Simulation summary

wurtzite AlN with La on 8.33% of the cation sites, with the dopants confined to every second basal plane (stress-free, Al44La4N48 cell) was studied in LDA (remark: the same calculation in r2SCAN+rVV10 missed its lab check), where its optical permittivity perpendicular to c equals 5.04 and its optical permittivity along c equals 5.12.
an additional C atom in a-Ru50Ta50 (in one cell, at the most stable site, with nearby atoms Ru 2.11, Ta 2.13, Ru 2.15, Ta 2.15, Ta 2.19, Ta 2.26 Å away, without zero-point energy) was studied in RPBE on rescaled r2SCAN geometries (remark: not checked against measurements; a learned potential made the glass), where its solution energy at the most stable site (per atom, from diamond) equals -0.74 eV.
Within transition-state theory on optB88-vdW//r2SCAN+rVV10, the reaction N-H* + Hf(OtBu)4 → N-Hf(OtBu)3* + tBuOH (Hf(OtBu)4 = tetrakis(tert-butoxo)hafnium) at a full inhibitor layer of butanal (bound by butanal → C4H8O*; 0.9 per nm²) on non-crystalline Si3N4 with 4.3 surface NH2 and 4.3 surface NH per square nanometer (surface cell area 1.16 nm², p = 10 Pa) (remark: not checked against measurements; an unconfirmed saddle; crowded by its periodic images; its edge-sharing tetrahedra may be unusually reactive; one patch of a glass that a learned potential made; the slab has a lower form; with estimated vibrations) is found to have a Arrhenius activation energy of the reaction from the adsorbed state (250 °C) of 0.66 eV and a log10 of the rate constant of the reaction from the adsorbed state in s⁻¹ (250 °C) of 3.6.
An Al atom (in C4H10Al; bonded to 2 C, and to O of the surface) of reacted AlEt3 (split into C4H10Al (on O) and C2H5 (on Si)) on CH3-functionalized a-SiO2 with 4.1 Si-CH3 sites per nm² (adsorbate coverage of 0.69 per nm²) was studied in PBEsol ΔSCF on r2SCAN+rVV10 geometries (remark: its lab check passed, but had no case like this; one small patch, and a learned potential made the glass; its calibration, in a metal, may not carry over; other products may be lower), where its core-level Al 2p3/2 binding energy (from the vacuum level of the adsorbate-free surface, calibrated to one measured line) equals 79.03 eV.
Within LAK on r2SCAN+rVV10 geometries, hexagonal 2H-MoSe2 (P63/mmc) with Mo sites 4.17% occupied by Nb (6.7×10²⁰ dopants/cm³) (bulk layered structure, periodically repeated neutral impurities, r2SCAN+rVV10 lattice of the pure host, spin-orbit coupling not included) (remark: the same calculation in HSE06 missed its lab check; the sampled k-points may miss some valleys) is found to have an optical effective mass (undoped host with as many holes in jellium) of 0.993 m_e and a unscreened plasma energy (undoped host with as many holes in jellium) of 0.967 eV.
a single Ru adatom on the W(110) surface whose outermost layer is one-quarter Mg was studied in RPBE (remark: not checked against measurements; the added element's arrangement is assumed), where its hopping diffusion barrier in the easiest direction equals 1.956 eV and its barrier for exchange with a surface atom equals 1.938 eV.
Within transition-state theory on ωB97M(2)//PBE0-D3(BJ), the gas-phase reaction Ru(dmap)3 + H2O → Ru(OH)(dmap)2 + Hdmap (dmap: 1-dimethylamino-2-propoxo) (remark: not checked against measurements; the saddle lies below the separated products; the reactants first form a complex; the barrier from the reactants' complex may be much higher) is found to have a log10 of the rate per molecule in s⁻¹ under 100 Pa of the co-reactant (200 °C) of 3.2, a log10 of the rate per molecule in s⁻¹ under 100 Pa of the co-reactant (300 °C) of 3.0 and a log10 of the rate per molecule in s⁻¹ under 100 Pa of the co-reactant (400 °C) of 2.9.
Within r2SCAN+rVV10, the reaction Hf(NEtMe)4 → C12H31HfN4* + H* (by C-H scission; Hf(NEtMe)4 = tetrakis(ethylmethylamido)hafnium) on bare Mo(110) (1.12 nm² cell) (remark: not checked against measurements) is found to have a reaction energy (from the separated reactants to the adsorbed products) of -4.16 eV.
A Zn atom (neighbours O at 1.91, 1.92, 2.01 and 2.02 Å; nearest metal Ga at 2.94 Å; 3.72 Å from the defect) at an O vacancy holding one H (charge 0; as H on metal; the missing O was bonded to 2 Ga and 2 Zn; nearest metals Ga at 1.8 Å, Ga at 1.8 Å, Zn at 2.3 Å, Zn at 2.3 Å and Zn at 3.5 Å) in amorphous ternary oxide containing gallium and zinc in a mole ratio of 1 to 1 was studied in LAK on r2SCAN geometries (remark: not checked against measurements; a learned potential made the glass; the isotropic part lacks core polarization; this form is never the stable one in HSE06), where its isotropic ⁶⁷Zn hyperfine coupling equals 14.5 MHz, its principal ⁶⁷Zn hyperfine value (smallest in size) equals 13.4 MHz, its principal ⁶⁷Zn hyperfine value (middle in size) equals 13.9 MHz and its principal ⁶⁷Zn hyperfine value (largest in size) equals 16.2 MHz.
An I atom (bonded to Al of the surface; one of 2 alike) of reacted SiH2I2 (split into SiH (on O), H (on Al) and 2 × I (on Al)) on bare α-Al2O3 (0001) substrate (adsorbate coverage of 0.73 per nm²) was studied in PBEsol ΔSCF on r2SCAN+rVV10 geometries (remark: not checked against measurements; other products may be lower), where its core-level I 3d5/2 binding-energy shift (relative to I bonded to Si in gaseous SiH2I2) equals -2.90 eV.
Within PBE0-D3(BJ)/SMD//B3LYP-D4, aqueous-phase Si-C bond scission by acidic hydrolysis (H3O⁺) in the SiF3-CH2SiH3 cluster model of SiC or SiCO (plus 3 explicit H2O, etchant conc. 1 M, proceeding associatively) (remark: this method missed its lab check; the change with temperature is unreliable; probably too high, as the hydronium must stay beside the bond) is found to have a log10 of the Eyring rate per bond in s⁻¹ (80 °C, 1 mol/L of etchant) of -15.5 and a log10 of the Eyring rate per bond in s⁻¹ (160 °C, 1 mol/L of etchant) of -12.3.
The C_i defect in 4H-SiC (4H structure, charge state -2, defect point group C1) was studied in HSE06 at r2SCAN's lattice, where its bond length C-C (at the defect) equals 1.469 Å.
Within G0W0@r2SCAN + r2SCAN relaxation energies, Bi on Zn's site in ZnInGaO4 (R3m) (remark: spin-orbit coupling matters here, and is left out; the host's gap may be too narrow; not converged with the cell's size; not checked against measurements) is found to have a transition level above valence band (+2/+1) of 1.33 eV.
An ordered monolayer of the alkyne C10H18 (R-C≡CH → RCC* + ½ H2, R = octyl) on pristine (111) facet of Au was studied in BEEF-vdW on rev-vdW-DF2 geometries (remark: this kind of calculation missed its lab check; without the herringbone reconstruction), where its packing density with the lowest energy per molecule (out of 3.92, 4.58 and 5.49) equals 4.58 molecules/nm².
Within scalar-relativistic MP2, the boron–barium neutral-atom pair in isolation (lowest-energy state found, with respect to the isolated atoms) (remark: not checked against measurements) is found to have an interaction energy (0.45 Å apart) of 820.3 eV, an interaction energy (0.5 Å apart) of 616.9 eV, an interaction energy (0.6 Å apart) of 359.6 eV, an interaction energy (0.7 Å apart) of 221.2 eV, an interaction energy (0.8 Å apart) of 143.6 eV and an interaction energy (0.9 Å apart) of 96.07 eV.
the gas-phase reaction TaF2(OH)3 → TaF(OH)3 + F was studied in ωB97M-V//PBE0-D3(BJ), where its bond dissociation enthalpy at 298 K equals 590.2 kJ/mol, its Gibbs energy of reaction at 298 K and 1 bar equals 540 kJ/mol, its Gibbs energy of reaction at 500 K and 1 bar equals 506 kJ/mol and its Gibbs energy of reaction at 700 K and 1 bar equals 471 kJ/mol.